First-principles data

Within MACE-MPA-0 (machine-learned potential), AlGaP2 in #115 is found to have a lowest zone-center optical phonon frequency (negative if imaginary) of 117.6 cm-1.
Within SevenNet-0 (machine-learned potential), Ga4Ni3Pt in #65 (remark: doubtful: it relaxed to a cell whose proportions differ from the given one's by over 8%) is found to have a lowest zone-center optical phonon frequency (negative if imaginary) of 41.38 cm-1.
A two-dimensional crystal of Sb2S3 was studied in DFT (LDA), where its lowest zone-center optical phonon frequency (negative if imaginary) equals 61.25 cm-1.
Within MACE-MPA-0 (machine-learned potential), NiPtMnFe3 in #156 is found to have a lowest zone-center optical phonon frequency (negative if imaginary) of 80.43 cm-1.
SnPbO3 in #221 (under 20 GPa) was studied in DFT (PBE), where its lowest zone-center optical phonon frequency (negative if imaginary) equals -90.09 cm-1.
Al3ScO6 in #146 (+2.4% axial strain in the [0001] direction) was studied in MACE-MPA-0 (machine-learned potential), where its lowest zone-center optical phonon frequency (negative if imaginary) equals 221.2 cm-1.
ZrGeO4 in #119 (under 8 GPa) was studied in DFT (PBEsol), where its lowest zone-center optical phonon frequency (negative if imaginary) equals 160.5 cm-1, its average high-frequency dielectric constant equals 4.340, its orientationally averaged refractive index in the long-wavelength limit equals 2.083 and its refractive index difference n_e − n_o equals 0.019.
Within MACE-MPA-0 (machine-learned potential), a sheet of MoTe2 (+0.5% biaxial strain in its plane) is found to have a lowest zone-center optical phonon frequency (negative if imaginary) of 110.0 cm-1.
Within PET-OMat-S (machine-learned potential), VMn3Li2O8 in #12 is found to have a lowest zone-center optical phonon frequency (negative if imaginary) of 141.7 cm-1.
Within SevenNet-0 (machine-learned potential), TiZnMnO4 in #74 is found to have a lowest zone-center optical phonon frequency (negative if imaginary) of -104.1 cm-1.
VBiCs4Cl12 in #166 was studied in MACE-MPA-0 (machine-learned potential), where its lowest zone-center optical phonon frequency (negative if imaginary) equals 17.18 cm-1.
MoWS4 in #187 was studied in rev-vdW-DF2, where its lowest zone-center optical phonon frequency (negative if imaginary) equals 30.20 cm-1.
Ga3BiN4 in #6 was studied in PET-MAD-S 1.6 (machine-learned potential), where its lowest zone-center optical phonon frequency (negative if imaginary) equals 83.45 cm-1.
Within PET-OMat-S (machine-learned potential), PdIrSi in P-62m is found to have a lowest zone-center optical phonon frequency (negative if imaginary) of 52.01 cm-1.
Within SevenNet-l3i5 (machine-learned potential), Ga2InGdO6 in #8 is found to have a lowest zone-center optical phonon frequency (negative if imaginary) of 62.83 cm-1.
Within DFT (PBEsol), w-BN in #186 (+3% axial strain in the [11-20] direction) is found to have a lowest zone-center optical phonon frequency (negative if imaginary) of 464.1 cm-1 and an average high-frequency dielectric constant of 4.667. In the lab, unstrained BN (phase not stated) shows an electronic permittivity of 4.5.